First-principles data

[RPBE//r2SCAN+rVV10] α-cristobalite SiO2(101) at a surface fluorine density of 4.9 nm⁻², etch step (*O)SiF3 + H(g) → *O• + SiHF3(g) (H• breaking the last Si-O back bond, from the Si side; once the site has reacted with 2 HF), 1.63 nm² slab cell (remark: r2SCAN+rVV10 missed its lab check on barriers; semilocal DFT tends to lower or remove radicals' barriers): activation energy Ea, referenced to the adsorbed state = 1.73 eV, saddle-point energy relative to the separated reactants = 1.76 eV, reverse activation energy from the adsorbed products = 0.55 eV, overall barrier height with desorption, max(Ej − Ei) for state j after state i = 1.76 eV
[r2SCAN+rVV10] clean ruthenium (0001) surface, reaction AlEt3 → AlEt2* + Et* (AlEt3 = triethylaluminium) at a full inhibitor layer of aniline (bound by aniline → C6H6N* + ½ H2; 1.9 per nm²), less one molecule per cell,, in-plane cell area 1.57 nm² (remark: an unconfirmed saddle): transition-state Al–C distance (reacting atoms) = 3.67 Å, transition-state Al–Ru distance (reacting atoms) = 3.18 Å, transition-state C–Ru distance (reacting atoms) = 2.18 Å
[PBE0-D3(BJ)] gaseous La(C5Me5)3: min. d(La-C) (central atom–ligand) = 2.871 Å, d_max(La-C), center to ligand = 2.935 Å, central La atomic charge from intrinsic atomic orbitals = 1.14 e, net Bader charge on the La center = 1.85 e
[harmonic transition-state theory on optB88-vdW//rev-vdW-DF2] MoOCl4* dissociation to MoOCl3* + Cl* on O/Mo(110) with 10.7 O atoms/nm², slab cell with a surface area of 1.12 nm² (remark: the same calculation in rev-vdW-DF2 missed its lab check on clean surfaces' barriers; the layer rearranges into a higher form than its reference, and a lower one may exist; a pose with a barely broken bond is lower; an adsorbed state may be short-lived; it may split as it lands; the layer has a lower arrangement that the search missed; the barrier may be far too high, as the path may not begin at the reactant's lowest pose; a lower path, on which other bonds change too, may exist; may be too fast, as any rise to the separated fragments isn't counted): 200 °C forward rate constant, log10(k/s⁻¹) = 7.0, 300 °C forward rate constant, log10(k/s⁻¹) = 7.9, 400 °C forward rate constant, log10(k/s⁻¹) = 8.6